formula	space group	system	method	remark	result
BaUSi2O8	Cmcm	neutral O vacancy (site 3 of 5), 24-atom supercell	HSE	-	theoretical widest band gap in the vicinity of the Fermi level 2.106 eV; theoretical E_gap (HOMO-LUMO) 0.959 eV; total spin magnetic moment of the cell 2 μB
Sr2Zn2Sb2O	P63/mmc	neutral Sr vacancy (6-fold site), vs. pure elements, 42 atoms/cell	PET-OMat-S (machine-learned potential)	-	formation enthalpy 3.30 eV
ordered Cs1.5Rb0.5KSb(11-20) slab	P3m1	6.1 Å thin film	GGA-PBEsol	-	mean nearest-neighbor separation 3.576 Å; vertical distance between the film's topmost and bottommost nuclei 3.769 Å; minimum atomic pair distance r_min 3.346 Å
Ba4SrB3N6	Im-3m	-	DFT-LDA	-	near-Fermi-level density of states (DOS, window half-width ≈ 0.4 eV) 0.449 states/eV per atom
ordered Hg0.5Zn0.5O(110) slab	I-42d	5.3 Å thin film	GGA-PBEsol	-	EA 4.69 eV
Ta2PdS6	C2/m	-	optB88-vdW	-	near-Fermi-level density of states (DOS, window half-width ≈ 0.4 eV) 0.136 states/eV per atom
ZrTi3C2S2	P3m1	neutral S vacancy (next to 6 Ti), 32-atom cell, from the pure elements	SCAN+rVV10	doubtful: it includes the strain energy of another functional's geometry	formation enthalpy 4.18 eV
Ta-Ir compound Ta4Ir5	I4/mmm	Ag replacing Ir (next to 6 Ir and 6 Ta), site fraction 1/15	optPBE-vdW	-	near-Fermi-level density of states (DOS, window half-width ≈ 0.4 eV) 0.704 states/eV per atom
Sr-Ag-In compound SrAg2In5	-	slab cut parallel to the (010) plane, about 12 Å thick, orientation given in the ordered crystal's axes, with lead in place of the outermost indium	GGA-PBEsol	-	WF 3.68 eV
ordered Ba1.5Sr1.5TaN3	Pm	-	PET-MAD-S 1.6+D3(BJ) (machine-learned potential)	-	mean atomic volume 21.6 Å3/atom
Au-Cu-Al compound AuCu3Al2	I41/amd	(001) surface, 11.5 Å thin film	HSE12s	-	theoretical band gap 0.00 eV
Sc6BSe5	C2/m	P substituting for Se (site 3 of 3), 1 in 15	r²SCAN	-	substitution energy 0.36 eV